Crystal; Symmetry; Functional; Result
Tb3Pt2Ga9; Immm; r²SCAN; "elastic constant (C11) 180 GPa; elastic constant (C12) 60.4 GPa; elastic constant (C13) 65.8 GPa; elastic constant (C22) 147 GPa; elastic constant (C23) 62.5 GPa; elastic constant (C33) 205 GPa"
Mo3WTe2Se6; P-6m2; r2SCAN+rVV10; "elastic constant (C11) 175 GPa; elastic constant (C12) 39.9 GPa; elastic constant (C13) 11.5 GPa; elastic constant (C33) 47.7 GPa; elastic constant (C44) 16.2 GPa"
La4GePS2; P2/m; r2SCAN+rVV10; "elastic constant (C44) 60.7 GPa; elastic constant (C55) 59.3 GPa; elastic constant (C66) 45.6 GPa; elastic constant (C15) -22.4 GPa; elastic constant (C25) 19.9 GPa; elastic constant (C35) -0.3 GPa"
Pd2SrF8; C2/m; r²SCAN; "elastic constant (C44) 18.2 GPa; elastic constant (C55) 14.7 GPa; elastic constant (C66) 6.5 GPa; elastic constant (C15) -19.7 GPa; elastic constant (C25) 8.2 GPa; elastic constant (C35) -13.7 GPa"